DFT results

* interstitial H near the Si0.5Ge0.5/Si(001) interface, with the Si0.5Ge0.5 pseudomorphic, Δz = 4.1 Å into Si from interface 1, 2 Si bonded in the +1 state, 1 Si in the -1 state: HISS (remark: one site in one model; a metastable level in HSE06; the same calculation in HSE06 missed its lab check) E_t − E_v (+1/0), Si0.5Ge0.5 0.64 eV, E_t − E_v (0/-1), Si0.5Ge0.5 0.38 eV
* interstitial H near the SiO2/Si0.5Ge0.5(001) interface, with Si0.5Ge0.5 strained to match Si, depth of 5.6 Å in amorphous SiO2 from interface 1, 1 O neighbor(s) in charge state +1, 1 Si neighbor(s) in charge state -1: TASK (remark: one site in one model; a metastable level in HSE06; the same calculation in HSE06 missed its lab check) E_t − E_v (+1/0), Si0.5Ge0.5 0.70 eV